* PbLuCuSe₂S [Cmcm]: r2SCAN EFG tensor eigenvalue Vzz for Pb -7.20 ×10²¹ V/m², asymmetry parameter of the electric field gradient at Pb 0.23, EFG tensor eigenvalue Vzz for Lu -4.54 ×10²¹ V/m², asymmetry parameter of the electric field gradient at Lu 0.37, magnitude of e²qQ/h at the Lu site 383 MHz, position of the highest-frequency peak in the lutetium NQR spectrum 81.0 MHz
* MnNbVSe₄ [Cm]: r2SCAN EFG tensor eigenvalue Vzz for Mn -2.24 ×10²¹ V/m², asymmetry parameter of the electric field gradient at Mn 0.17, magnitude of e²qQ/h at the Mn site 17.8 MHz, position of the highest-frequency peak in the manganese NQR spectrum 5.32 MHz, EFG tensor eigenvalue Vzz for Nb 5.74 ×10²¹ V/m², asymmetry parameter of the electric field gradient at Nb 0.94
* MgSbSe₂Br [C2/m]: r²SCAN+rVV10 EFG tensor eigenvalue Vzz for Sb -19.0 ×10²¹ V/m², asymmetry parameter of the electric field gradient at Sb 0.04, magnitude of e²qQ/h at the Sb site 250 MHz, position of the highest-frequency peak in the antimony NQR spectrum 75.0 MHz, EFG tensor eigenvalue Vzz for Br -10.3 ×10²¹ V/m², asymmetry parameter of the electric field gradient at Br 0.49
* Sr₂AgSb [Amm2]: r²SCAN+rVV10 EFG tensor eigenvalue Vzz for Ag 13.5 ×10²¹ V/m², asymmetry parameter of the electric field gradient at Ag 0.25, EFG tensor eigenvalue Vzz for Sb -12.0 ×10²¹ V/m², asymmetry parameter of the electric field gradient at Sb 0.13, magnitude of e²qQ/h at the Sb site 158 MHz, position of the highest-frequency peak in the antimony NQR spectrum 47.2 MHz
* Tl3SmY2Se6 [C2/m]: r²SCAN+rVV10 EFG tensor eigenvalue Vzz for Y 0.63 ×10²¹ V/m², asymmetry parameter of the electric field gradient at Y 0.26
* LaMnSi [P4/nmm]: r2SCAN EFG tensor eigenvalue Vzz for La 5.12 ×10²¹ V/m², asymmetry parameter of the electric field gradient at La 0.00, magnitude of e²qQ/h at the La site 25.5 MHz, position of the highest-frequency peak in the lanthanum NQR spectrum 5.46 MHz, EFG tensor eigenvalue Vzz for Mn 0.03 ×10²¹ V/m², EFG tensor eigenvalue Vzz for Si 1.21 ×10²¹ V/m²
* Zr₄AgC₃ [P6₃/mmc]: r2SCAN EFG tensor eigenvalue Vzz for Ag -7.50 ×10²¹ V/m², asymmetry parameter of the electric field gradient at Ag 0.00
* RbErBeSe₃ [Cmcm]: r²SCAN+rVV10 EFG tensor eigenvalue Vzz for Rb -2.23 ×10²¹ V/m², asymmetry parameter of the electric field gradient at Rb 0.71, magnitude of e²qQ/h at the Rb site 7.20 MHz, position of the highest-frequency peak in the rubidium NQR spectrum 3.89 MHz, EFG tensor eigenvalue Vzz for Be -0.36 ×10²¹ V/m², asymmetry parameter of the electric field gradient at Be 0.49
* AgAu(CN)₄ [P2/c]: r2SCAN EFG tensor eigenvalue Vzz for Ag -8.19 ×10²¹ V/m², asymmetry parameter of the electric field gradient at Ag 0.50
* Mg₅NiAg [P4/mmm]: r2SCAN EFG tensor eigenvalue Vzz for Ni 0.97 ×10²¹ V/m², asymmetry parameter of the electric field gradient at Ni 0.00, magnitude of e²qQ/h at the Ni site 3.78 MHz, position of the highest-frequency peak in the nickel NQR spectrum 1.89 MHz
* CaPdTe [P63mc]: r2SCAN EFG tensor eigenvalue Vzz for Ca 0.24 ×10²¹ V/m², asymmetry parameter of the electric field gradient at Ca 0.00, magnitude of e²qQ/h at the Ca site 0.235 MHz, position of the highest-frequency peak in the calcium NQR spectrum 0.050 MHz, EFG tensor eigenvalue Vzz for Pd 12.2 ×10²¹ V/m², asymmetry parameter of the electric field gradient at Pd 0.00
* Sc₃Zr₂In₃ [Immm]: r2SCAN EFG tensor eigenvalue Vzz for Zr 0.94 ×10²¹ V/m², asymmetry parameter of the electric field gradient at Zr 0.58, magnitude of e²qQ/h at the Zr site 3.98 MHz, position of the highest-frequency peak in the zirconium NQR spectrum 1.13 MHz
* Sc4MgNi5 [P4/mmm]: r2SCAN EFG tensor eigenvalue Vzz for Mg 0.02 ×10²¹ V/m²
* WMo2Cr [P4/mmm]: r2SCAN EFG tensor eigenvalue Vzz for W 2.57 ×10²¹ V/m², asymmetry parameter of the electric field gradient at W 0.00, EFG tensor eigenvalue Vzz for Mo 0.30 ×10²¹ V/m², asymmetry parameter of the electric field gradient at Mo 0.00, magnitude of e²qQ/h at the Mo site 0.159 MHz, position of the highest-frequency peak in the molybdenum NQR spectrum 0.048 MHz
* Ba₈Rh₃RuO₁₆ [I4/mmm]: r2SCAN EFG tensor eigenvalue Vzz for Ru -5.37 ×10²¹ V/m², asymmetry parameter of the electric field gradient at Ru 0.00, magnitude of e²qQ/h at the Ru site 59.8 MHz, position of the highest-frequency peak in the ruthenium NQR spectrum 17.9 MHz
* PdTe2 [P-3m1]: r²SCAN+rVV10 EFG tensor eigenvalue Vzz for Te 9.59 ×10²¹ V/m², asymmetry parameter of the electric field gradient at Te 0.00